{"formula": "reaction AlCpI2* → AlI2* + (Cp)* on Al/Cu-terminated η2-CuAl(001) (axes b < c < a)", "xc": "RPBE//rev-vdW-DF2", "energy of the transition state relative to the gas-phase reactant [eV]": 0.00}
{"formula": "a single Zr adatom on monolayer WS2", "xc": "rev-vdW-DF2", "remark": "the same calculation in r2SCAN+rVV10 missed its lab check on metal adatoms; a closer site of lower spin may have been missed; the adatom is metastable, as it's lower once it enters or rearranges the surface", "adsorption energy from the free atom (negative if bound) [eV]": -2.498}
{"formula": "fluorinated In2O3(111) surface of the bixbyite phase at a F coverage of 3.4 nm⁻²", "case": "ligand transfer F* + SnCl4 → Cl* + SnFCl3, which hands Cl to a top In atom (originally bonded to 3 O and 3 F), surface area of 1.78 nm² per cell", "xc": "HSE06-D3(BJ)//r²SCAN+rVV10", "remark": "not checked against measurements", "reaction energy (from the separated reactants to the separated products) [eV]": -0.15, "reaction energy (from the separated reactants to the adsorbed products, before desorption) [eV]": -1.57, "desorption energy of the gaseous product [eV]": 1.43}
{"formula": "amorphous SiO2 with 4.1 OH/nm²", "case": "band of the Si-O stretch of O bonded to Mo and Si (the lower in wavenumber of 2 such; one mode per cell) at the reacting site before the step O-H* + (O)2MoCl3* → (O)3MoCl2* + HCl (earlier: MoCl5 binds at O-H and loses Cl as HCl, then the grafted group loses Cl as HCl to another O-H), in-plane cell area of 1.5 nm²", "xc": "rev-vdW-DF2", "remark": "such values missed their lab check in r2SCAN+rVV10; one small patch, and a learned potential made the glass; less sure, as it couples to atoms that were held", "harmonic wavenumber [cm-1]": 805}